Computed values

Q: What does DFT-r2SCAN give for Lu<sub>2</sub>MgSiC in #63?
A: The formation energy is -0.46 eV per atom.

Q: What does r2SCAN+U give for perovskite CaMnO<sub>3</sub> in #62?
A: The density is 4.61 g/cm³ and the energy above competing phases is 12 meV/atom.

Q: What does r2SCANh give for KMoO<sub>2</sub> in #166?
A: The computed band gap is 2.81 eV.

Q: What does r2SCAN+rVV10 give for CuLi<sub>4</sub>B<sub>4</sub> in P-3m1, No. 164?
A: The magnetic moment is 0.00 μB per atom.

Q: What does r2SCAN+U give for Ba<sub>4</sub>Cu<sub>3</sub>ReO<sub>12</sub> in #139?
A: The formation energy is -1.93 eV per atom.

Q: What does DFT-r2SCAN give for a (111) slab of Ti<sub>3</sub>GeO<sub>8</sub> in #91?
A: The surface energy is 0.99 J/m².

Task: estimate the DFT-r2SCAN result for SiO<sub>2</sub> in #122.
Answer: depth of the self-trapped hole's level 1.98 eV and hole self-trapping energy 0.85 eV

Q: What does DFT-r2SCAN give for Ba<sub>5</sub>Sr<sub>2</sub>O<sub>5</sub>(O<sub>2</sub>)<sub>2</sub> in #2?
A: The density is 5.57 g/cm³, the energy above competing phases is 27 meV/atom and the cohesive energy is 4.99 eV/atom.